Calculated properties

formula	space group	case	method	result
SnSi2N4	P21/m	-	DFT (PBEsol)	static k value 10.4
wurtzite zinc selenide	P63mc	Fe_Zn center, 5.56% Fe-doped	PBEsol+DMFT	largest persistent d-electron local moment in the paramagnet 3.838 μ_B; maximum instantaneous local moment of a d shell 3.865 μ_B
La2NiAu2(001) surface	C2/m	10.5 Å slab	r2SCAN meta-GGA	average nearest-neighbour interatomic distance 2.730 Å; film thickness t from the outermost nuclear positions 8.200 Å; minimum interatomic distance 2.563 Å
Pd6NiIn5	Immm	-	HSE06 hybrid DFT	theoretical E_gap 0.00 eV